hybrid DFT (HSE06) gives the (10-10) surface of CoAgAl2 [P-3m1] (9.8 Å film) a magnetization M of 0.4 μB per atom.

PBEsol+SOC gives the (010) surface of Co1 Fe1 Si1 [Pnma, No. 62] (t_film = 3.7 Å) a magnetization M of 1.1 μB per atom.

DFT (LDA) predicts that Al3 Co1 Cu2 [P3m1, No. 156] has a magnetization M of 0.1 μB per atom.

vdW-DF-cx gives Fe2 Pd3 Pt3 [Fmmm, No. 69] (remark: not the ground state) a magnetization M of 1.1 μB per atom.

r2SCAN+rVV10 gives Co2 Ni3 [R-3m, No. 166] a magnetization M of 1.2 μB per atom.

hybrid DFT (HSE06) gives the (11-20) surface of LaMnSbO6 [P312] (5.1 Å film) a magnetization M of 0.3 μB per atom.

DFT (r2SCAN) gives FeSO4 [Pmn21] (remark: not the ground state) a magnetization M of 0.7 μB per atom.

hybrid DFT (HSE06) gives Cu1 Ni1 [Pnma, No. 62] a magnetization M of 0.5 μB per atom.

DFT-PBEsol gives a (100)-oriented slab of Al2 Mo2 Ti1 (slab thickness of about 10 Å, indexed in the ordered cell, Al atoms nearest the surface replaced with Co) a magnetization M of 0.2 μB per atom.

DFT (r2SCAN) gives a (10-11) film of Fe3SnGe (about 8 Å thick (on the ordered crystal's own axes)) a magnetization M of 1.4 μB per atom.

vdW-DF-C09 predicts that the (110) surface of TaMnCo2 [Fm-3m] (4.2 Å film) has a magnetization M of 1.1 μB per atom.

DFT-PBEsol predicts that Mn2 Ni1 O16 Pt1 S4 [C2/m, No. 12] has a magnetization M of 0.4 μB per atom.